Within HSE06+D3, As2Te2Se [#166] is found to have a computed least direct gap of 0.70 eV, a computed band gap with spin-orbit coupling of 0.38 eV, a density of 6.52 g/cm³ and an energy above competing phases of -7 meV/atom. In experiments on As2Te2Se (amorphous), the optical gap is 0.83 eV (298 K, photon energy where absorption coefficient is about 8 cm-1, optical transmission). Within r2SCAN+rVV10, an ordered SnSb0.5As1.5(001) slab [#44] is found to have a surface energy of 0.65 J/m2. ordered Cs0.75Li0.25F [#167] was studied in r2SCAN+rVV10, where its volume equals 22.5 Å³/atom. Within r²SCAN, Al4Y4O11 [#1] is found to have a lattice thermal conductivity along a at 300 K by the Boltzmann equation in r2SCAN of 9.28 W/(m K), a lattice thermal conductivity along b at 300 K by the Boltzmann equation in r2SCAN of 7.57 W/(m K), a lattice thermal conductivity along c at 300 K by the Boltzmann equation in r2SCAN of 10.41 W/(m K), a free path beyond which half of the heat is carried at 300 K by the Boltzmann equation in r2SCAN of 97.9 nm, a mean lattice thermal conductivity with one isotope of each element at 300 K by the Boltzmann equation in r2SCAN of 9.09 W/(m K) and a share of the heat-carrying phonons' scattering that is by four-phonon collisions at 300 K by the Boltzmann equation in r2SCAN of 2.9 %.